ωB97X-D3(BJ) gives the product complex of the gas-phase ligand exchange TaH(CH3)2Cl2 + BH3 → TaH2(CH3)Cl2 + BH2CH3 (singlet) a Ta–H Mayer bond order (longer extra bond linking the reactants) of 0.22 and a Hirshfeld charge of the first reactant fragment of 0.05 e.